## Sn₇ZnO₈ (Cm), under uniaxial strain of -1% in the [100] direction
rev-vdW-DF2 results
lattice constant a: 5.170 Å
lattice constant b: 4.509 Å
lattice constant c: 23.43 Å
density: 6.259 g/cm³
mean distance to the nearest neighbour: 2.138 Å
shortest distance from Sn to its first shell of neighbours: 2.140 Å